Simulation summary

According to PBEsol, W solute at the (11-23)[1-100] STGB in hcp Ru (solute concentration per unit boundary area: 1.21 nm⁻²) (remark: the same calculation in r2SCAN missed its lab check) has a segregation energy from its most stable site in bulk Ru (negative if bound) (most stable site) of -0.37 eV.

At the r2SCAN+rVV10 on rev-vdW-DF2 geometries level, an ordered monolayer of the carboxylic acid C13H10O2 (R-COOH → RCOO* + ½ H2, R = biphenyl-4-yl) on adsorbate-free TiN(100) (3.2 molecules/nm², 2 per cell) (remark: not checked against measurements) shows a reaction energy per molecule (from the uncoated surface and the gas, negative if favourable) of -3.10 eV and a work function of the uncoated surface of 2.79 eV.

At the PBE0-D3(BJ)//ωB97X-D3(BJ) level, the gas-phase dissociation SiCl2(OSiMe3) → SiCl(OSiMe3) + Cl (remark: not checked against measurements) shows a bond dissociation energy at 0 K of 2.95 eV.

According to r2SCAN + SOC, hafnium nickel antimonide (Hf5NiSb3) (space group P63/mcm) (cell and coordinates from the r²SCAN meta-GGA) has a ballistic conductance per area (across the (0001) plane) of 0.553 ×10¹⁵ S/m², a ballistic conductance per area (across the (10-10) plane) of 0.237 ×10¹⁵ S/m², a ballistic conductance per area (across the (11-20) plane) of 0.237 ×10¹⁵ S/m² and a ballistic conductance per area (across the (10-11) plane) of 0.468 ×10¹⁵ S/m².

According to HSE06, B replacing Zn in zinc-blende ZnSe (space group F-43m, cubic) (charge +1) has an on-site force constant of B (in any direction) of 10.2 eV/Å².

According to HSE06-D3//r2SCAN+rVV10, NH3 on the α-cristobalite SiO2(101) facet with 4.9 OCH3 moieties per nm² (coverage 0.61 per nm², reacted: split into CH5N (with CH3 from the surface, unbound) and H (on O), 1 N-H bond opened) (remark: not checked against measurements; other products may be lower) has a reactive adsorption energy from the gas (negative if exothermic) of -0.87 eV.

According to LAK on r2SCAN geometries, a Zn atom (neighbours O at 1.91, 1.92 and 1.97 Å; nearest metal Ga at 2.76 Å; 1.77 Å from the defect) at an O vacancy (charge +1; the missing O was bonded to 2 Ga and 1 Zn; nearest metals Ga at 1.6 Å, Zn at 1.8 Å, Ga at 2.1 Å, Zn at 3.4 Å and Zn at 3.4 Å) in amorphous ternary oxide containing gallium and zinc in a mole ratio of 1 to 5 (remark: a learned potential made the glass; this form is never the stable one in HSE06) has a net s spin on the atom (in its PAW sphere) of 0.011 electrons, a net p spin on the atom (in its PAW sphere) of 0.039 electrons and a net d spin on the atom (in its PAW sphere) of 0.028 electrons.

At the ωB97X-D3(BJ) level, gaseous HfMeF2 (name: difluoro(methyl)hafnium) shows a zero-point energy of 1.017 eV, a lowest harmonic wavenumber of 51 cm-1 and a highest harmonic wavenumber of 3121 cm-1.

According to PBEsol ΔSCF on r2SCAN geometries, the La_{Ca} defect in fluorite calcium fluoride (charge +1, atom: F with 1 La at 2.39 Å and 3 Ca at 2.40 Å, 2.4 Å from the defect) (remark: such values missed their lab check, which had only other elements) has a core-level F 1s binding-energy shift (relative to the perfect crystal) of 0.95 eV.

According to r2SCAN, bcc W(100) surface with one Si adatom per surface cell (A = 161 Å² per surface cell) (remark: the bare face reconstructs in this cell) has a mean W-Si bond length between added atoms and the substrate of 2.58 Å.

At the PBEsol level, the step along [1-10] on the (110) surface of tantalum (space group Im-3m) (unreconstructed, monatomic step, from vicinal (9 9 -2), terrace width 14.8 Å) (remark: such dipoles came out smaller than the few measured ones) shows a step dipole moment per period (positive if it lowers the work function) of 0.599 D.

At the DD-RSH-CAM level, the Ar_{i} defect in baddeleyite (zirconium dioxide) (remark: this charge state isn't settled) shows a distance from the Ar atom to its nearest neighbour, O (charge -2) of 2.39 Å.

At the HSE06 + Boltzmann transport with a constant relaxation time level, Ca2In intermetallic (space group Pnma) (crystal structure from r2SCAN, cell edges b, a, c in order of increasing length) (remark: the same calculation in r2SCAN missed its lab check on Hall coefficients for a constant mean free path) shows an ordinary weak-field Hall coefficient at 295 K (negative if electron-like) (field along a) of -9.55 ×10⁻¹⁰ m³/C, an ordinary weak-field Hall coefficient at 295 K (negative if electron-like) (field along b) of -1.77 ×10⁻¹⁰ m³/C, an ordinary weak-field Hall coefficient at 295 K (negative if electron-like) (field along c) of -12.2 ×10⁻¹⁰ m³/C and an ordinary weak-field Hall coefficient at 295 K (negative if electron-like) (averaged over directions) of -7.83 ×10⁻¹⁰ m³/C.

At the r2SCAN+rVV10 level, MoF6 adsorption on clean P4_2/mnm TiO2(110) (coverage 0.87 × 10¹⁴ cm⁻², molecular state) (remark: not checked against measurements; the gap nearly closes, so it's sensitive to the cell and method; depends on the slab's thickness; at best metastable, as a reacted form is lower in r2SCAN+rVV10) shows an adsorption energy (negative if bound) of -0.84 eV.

At the r2SCAN+rVV10 level, an adatom of H on free-standing monolayer MoS2 (2H) under 4% biaxial tension shows a most stable charge with Fermi level in mid gap of 1 e.

According to a collision-limit estimate on ωB97M-V//PBE0-D3(BJ) with Lindemann falloff, the gas-phase reaction CH3CH2OH → CH3CHOH + H (remark: not checked against measurements) has a log10 of an upper bound on the rate constant in s⁻¹ (300 °C, in 100 Pa of N2) of -18.4.

According to ωB97X-D3(BJ), gaseous InCl3(NHMe2) (name: trichloro(dimethylamine)indium) has a Hirshfeld charge on the In atom of 0.53 e, a Hirshfeld charge on each Cl atom of -0.28 e and a Hirshfeld charge on the dimethylamine ligand of 0.31 e.

At the PBEsol ΔSCF on r2SCAN+rVV10 geometries level, an F atom (bonded to W, and to Mo of the surface; one of 2 alike) of intact adsorbed WF6 on Mo(110), with half a layer of O in threefold hollows (2×1) (coverage 0.89 per nm²) (remark: its lab check passed, but had no case like this) shows a core-level F 1s binding energy (from the Fermi level, calibrated to one measured line) of 684.43 eV.

At the LAK on r2SCAN geometries level, an O atom (bonded to 1 In, 1 Ga and 1 Zn at 1.81 to 2.17 Å) in amorphous In-Ga-Zn oxide (In:Ga:Zn = 1:3:2) (defect-free, quenched sample 7) (remark: such values missed their lab check; a learned potential made the glass) shows a quadrupole coupling C_Q of ¹⁷O of 4.32 MHz.

At the r2SCAN level, an O atom (neighbours Zn at 1.96 Å (which has 4 O), Zn at 1.99 Å (4 O), Zn at 2.04 Å (4 O), Zn at 2.07 Å (4 O); 2.34 Å from the defect) at interstitial H (charge 0; as H on metal; nearest metals Zn at 1.7 Å, Zn at 2.0 Å, Zn at 2.5 Å, In at 2.6 Å and Zn at 3.0 Å) in a-In–Ga–Zn–O with cation ratio In:Ga:Zn = 5:1:6 (remark: a learned potential made the glass; the structure isn't a minimum in HSE06; this form is never the stable one in HSE06) shows a net s spin on the atom (in its PAW sphere) of 0.005 electrons and a net p spin on the atom (in its PAW sphere) of 0.166 electrons.

At the rev-vdW-DF2 level, adsorbed CH3CCHCCH2 on Sc–Si-terminated ScSi(010) (lattice constants ordered c < a < b) shows a shortest bond from adsorbate C to surface Sc of 2.43 Å, a shortest bond from adsorbate C to surface Si of 1.88 Å and a longest C-C bond length within the adsorbate of 1.53 Å.

According to HSE06 on r2SCAN geometries, an O atom (bonded to 2 Ga and 1 Zn; 3.51 Å from the defect) at interstitial H (charge -1; as H on metal; nearest metals Ga at 1.6 Å, Zn at 2.1 Å, Ga at 2.7 Å, Ga at 3.1 Å and Ga at 3.2 Å) in amorphous In-Ga-Zn oxide (In:Ga:Zn = 1:2:1) (remark: such values missed their lab check; a learned potential made the glass; usually not the lowest form at this charge; includes a lasting rearrangement of the glass) has a quadrupole coupling C_Q of ¹⁷O of 5.98 MHz.

At the BEEF-vdW on rev-vdW-DF2 geometries level, an ordered monolayer of the thiol C4H10S (R-SH → RS* + ½ H2, R = butyl) on bare Pt(111) (3.75 molecules per nm², 1 per cell) (remark: this kind of calculation missed its lab check; such changes were mostly too negative) shows a change in work function on coating of -1.92 eV.

At the CCSD(T)//PBE0-D3(BJ) level, the gas-phase reaction ReCp(CO)3 → ReCp(CO)2 + CO (remark: not checked against measurements) shows a bond dissociation enthalpy at 298 K of 277.1 kJ/mol.

At the ωB97M-V//ωB97X-D3(BJ) level, gaseous MoCpH2 (name: (cyclopentadienyl)dihydridomolybdenum) (remark: not checked against measurements) shows a vertical ionization energy of 7.81 eV, an adiabatic ionization energy (the cation is rearranged) of 6.64 eV, a vertical electron affinity of 0.76 eV, an adiabatic electron affinity of 1.11 eV and an anion vertical detachment energy of 1.29 eV.

According to harmonic transition-state theory on RPBE//rev-vdW-DF2, the reaction CH3C(CH)NC(CH3)(O)O* → CH3C(CH)N* + CH3C(O)O* on Cu(111) has a log10 of the forward rate constant in s⁻¹ (200 °C) of 10.2, a log10 of the forward rate constant in s⁻¹ (300 °C) of 10.7, a log10 of the forward rate constant in s⁻¹ (400 °C) of 11.1 and a log10 of the backward rate constant in s⁻¹ (300 °C, per site at unit coverages) of -1.2.

According to r2SCAN+rVV10, the reaction Si-H + HCl → Si-Cl + H2 of one molecule with one Si-H bond in hydrogenated amorphous silicon carbonitride (SiCN:H) with 39% H (modelled as Si36N22C28H54) (mean over 3 typical bonds) (remark: barely checked against measurements; the glass is a bond-switching model; probably about 0.2 eV too low, to judge by coupled cluster on molecules) has a transition-state energy (relative to the free gas and the empty glass) of 1.04 eV and an activation barrier (from the molecule's lowest state beside the bond) of 1.50 eV.

According to LAK on r2SCAN geometries, an O atom (bonded to 2 In and 2 Zn at 1.98 to 2.14 Å) in amorphous In-Ga-Zn oxide (In:Ga:Zn = 10:1:1) (defect-free, quenched sample 4) (remark: such values missed their lab check; a learned potential made the glass) has a quadrupole coupling C_Q of ¹⁷O of -1.74 MHz.

According to scalar-relativistic PBE0, the sodium–cobalt neutral-atom pair in isolation (state: lowest found, energy reference: free atoms) (remark: not checked against measurements) has an interaction energy (1 Å apart) of 48.50 eV, an interaction energy (1.1 Å apart) of 30.12 eV, an interaction energy (1.2 Å apart) of 19.20 eV, an interaction energy (1.3 Å apart) of 12.33 eV, an interaction energy (1.4 Å apart) of 7.880 eV and an interaction energy (1.5 Å apart) of 5.073 eV.

At the ωB97M-V//ωB97X-D3(BJ) level, dissociative electron attachment to gas-phase ScOCl yielding ScCl⁻ + O (remark: not checked against measurements) shows a thermochemical threshold energy at 0 K of 5.80 eV.

At the HSE06 level, the N_{C} defect in 4H-silicon carbide (space group P63mc) (ground-state configuration in each charge state) (remark: not checked against measurements) shows a change in formation energy at a hydrostatic volume change of -1.5% (charge +1, Fermi level at the valence band top) of -61 meV, a change in formation energy at a hydrostatic volume change of +1.5% (charge +1, Fermi level at the valence band top) of 60 meV, a change in formation energy at -2% biaxial strain in the (001) plane (charge +1, Fermi level at the valence band top) of -62 meV, a change in formation energy at +2% biaxial strain in the (001) plane (charge +1, Fermi level at the valence band top) of 219 meV, a change in formation energy at -1% strain under uniaxial stress along [100] (charge +1, Fermi level at the valence band top) of 40 meV and a change in formation energy at +1% strain under uniaxial stress along [100] (charge +1, Fermi level at the valence band top) of 62 meV.

According to PBE0-D3(BJ), the gas-phase reaction ZrBr → Zr + Br (remark: spin-orbit coupling is treated only roughly; a ground state's spin is unsure) has a Zr-Br distance to the leaving ligand in the reactant of 2.498 Å, a total Wiberg-Mayer bond order to the leaving ligand of 1.08, a relaxed force constant of the bond that breaks of 174 N/m, a Bader charge on the leaving ligand in the reactant of -0.66 e and an electronic dissociation energy to unrelaxed fragments of 438 kJ/mol.